Simulation summary

* NdSbTe (space group P4/nmm): r2SCAN+rVV10 Bader partial charge averaged over Nd sites 1.65 e, Bader partial charge averaged over Sb sites -0.52 e, Bader partial charge averaged over Te sites -1.13 e
* Tm2CrS4 (space group Pca21): DFT-r2SCAN Bader partial charge averaged over Tm sites 1.99 e, Bader partial charge averaged over Cr sites 1.22 e, Bader partial charge averaged over S sites -1.30 e